* Zr6IrTe2 [P31m], neutral Ir-on-Te antisite, 27-atom cell, from the pure elements: LDA (remark: doubtful: it includes the strain energy of another functional's geometry) formation energy 1.25 eV
* ZrNiBi [F-43m], Cu substituting for Ni, 1 in 8: BEEF-vdW substitution energy 1.28 eV
* MnCo4Ni4, (100) film, about 11 Å thick (on the ordered crystal's own axes), with Fe for the outermost Ni: HSEsol magnetic moment 2.01 μB/atom
* Tl2Cu2GeTe4 [Fmm2], (110) surface, 12.4 Å film: r2SCAN ionization potential 5.04 eV